formula & symmetry & theory & result \\
\hline
Sn2WMo2S10 & Cm & HSE06+D3 & cell length a 5.619 Å; unit-cell parameter b 17.20 Å; c lattice constant 6.522 Å; crystal density 5.164 g cm⁻³; average nearest-neighbor distance 2.419 Å; lattice angle β of the conventional cell 107.7 ° \\
Ti2NbSi2 & P4/mbm & r²SCAN & cell length a 6.700 Å; c lattice constant 3.422 Å; crystal density 5.293 g cm⁻³; average nearest-neighbor distance 2.506 Å; mean interatomic distance between niobium and its 4 nearest neighbouring atoms 2.646 Å \\